PBEsol+D3(BJ) predicts that KRbMg2Ag2Te4 (C222) has a formation energy from the elements of -0.72 eV atom⁻¹.
r²SCAN predicts that YZn₂Al₂ (I4/mmm) has a frequency of the lowest Γ-point optical mode (negative values denote imaginary frequencies) of 100.1 1/cm.
MS-PBEl predicts that La2PdPtIn2Ga4 (C222) has a formation energy from the elements of -0.73 eV atom⁻¹.
r²SCAN predicts that Pt₂MgGa (P4/mmm) has a density of electronic states g(E) within roughly 0.2 eV on either side of the Fermi level of 0.266 states/eV per atom, an average vF of 8.057 10⁵ m/s, a Drude plasma energy ħω_p averaged over directions of 6.516 eV, an ωp (basal plane) of 6.298 eV, a c-axis Drude plasma frequency of 6.931 eV and a directionally averaged resistivity–mean free path product of 13.02 10⁻¹⁶ Ω m².